DFT results

| formula | space group | case | theory | cell volume per atom [Å3/atom] |
|---|---|---|---|---|
| InSnSiN3 | Pca21 | - | r2SCAN+rVV10 | 14.7 |
| Fe2SrSiO5 | Cc | - | r2SCAN+U | 13.4 |
| Si3P4 | P-3m1 | - | r2SCAN+rVV10 | 18.9 |
| Fe2MnTi3C | Fd-3m | - | r2SCAN | 12.8 |
| IrZrYO6 | P21/c | - | r2SCAN | 12.3 |
| VLa2O5 | P21/m | - | r2SCAN+U | 15.4 |
| RuLu2O6 | I41/acd | - | r2SCAN | 12.1 |
| HfC2O6 | P-1 | - | r2SCAN+rVV10 | 10.9 |
| SnCu4Te4 | P1 | - | r2SCAN+rVV10 | 25.2 |
| Pd2NiF6 | P21/c | - | r2SCAN+U | 12.9 |
| Zn4CO | P1 | - | r2SCAN | 13.8 |
| Ir3Ca | P3m1 | - | r2SCAN | 17.1 |
| W5Si2 | P4/nmm | - | r2SCAN | 14.8 |
| SnPt3Se6 | Pm | ISPIN = 1 | r2SCAN+rVV10 | 21.7 |
| Ir5BaB3 | Cm | - | r2SCAN | 15.4 |
| BeSrRb2H6 | C2/m | - | r2SCAN | 17.2 |
| Ti7Ge | P-6m2 | - | r2SCAN | 16.6 |
| USmNaO5 | P21/c | - | r2SCAN | 15.2 |
| YB3O6 | I-42d | - | r2SCAN+rVV10 | 9.5 |
| LaPd2VO6 | P42/mcm | - | r2SCAN | 12.9 |
| Fe2CuGeC2O4F12 | C2/c | - | r2SCAN+rVV10 | 12.8 |
| Fe3GaO6 | P-1 | - | HSE06 | 10.9 |
| Sc2Si | P-62m | - | r2SCAN | 20.3 |
| Cu3Si2Bi3 | P-31m | - | r2SCAN+rVV10 | 21.1 |